Simulation summary

Q: What does DFT (r2SCAN) give for monoclinic manganese metasilicate in Cc?
A: The calculated band-gap energy is 2.45 eV.

Q: What does r2SCANh give for tetragonal Al<sub>2</sub>CuAsN<sub>4</sub> in I-4?
A: The calculated band-gap energy is 2.29 eV.

Q: What does hybrid DFT (HSE06) give for AgInSn2S6 in P-31m?
A: The calculated band-gap energy is 1.54 eV.

Task: estimate the hybrid DFT (HSE06) result for trigonal BiLu<sub>2</sub>O<sub>2</sub> in P-3m1.
Answer: calculated band-gap energy 0.00 eV
When BiLu2O2 (ThCr2Si2 type, I4/mmm) is measured, the band gap is 0 eV (a metal, no gap).